Computed values

| compound | system | method | remark | core-level C 1s binding-energy shift (relative to C bonded to H and 2 C in gaseous SiPh(OMe)3, 1.39 and 1.40 Å from its heavy neighbours) [eV] |
|---|---|---|---|---|
| amorphous SiO₂ with a surface OH density of 4.1 nm⁻² | C atom (in C7H8OSi; bonded to H and 2 C; one of 5 alike) of the adsorbed product of the step O-H* + O-SiPh(OMe)2* → (O)2SiPh(OMe)* + MeOH (earlier: SiPh(OMe)3 binds at O-H and loses OMe as MeOH), areal coverage of 0.69 per square nanometer | PBEsol ΔSCF on r2SCAN+rVV10 geometries | not checked against measurements; one small patch, and a learned potential made the glass; the surface is metastable, as it has a lower form; the product may have lower forms | 0.20 |